Simulation summary

| Crystal | Symmetry | Theory | Result |
|---|---|---|---|
| CoNiCuAl3 | P4mm | MACE-MPA-0 (machine-learned potential) | G_Hill 70.61 GPa; VRH Young's modulus 184.9 GPa; C11 220.2 GPa; C12 132.3 GPa; C13 138.8 GPa; C33 197.5 GPa |
| Y3ScAl2N6 | C2/m | MACE-MPA-0 (machine-learned potential) | G_Hill 89.07 GPa; VRH Young's modulus 223.0 GPa; frequency of the highest optical mode at Γ in the computed cell 631.4 cm-1; mixing energy relative to Sc2AlN3 and Y2AlN3 in the C2/m structure 34.04 meV per atom; Poisson's ratio ν_H in the Hill approximation 0.252; polycrystalline longitudinal sound velocity 7.391 km/s |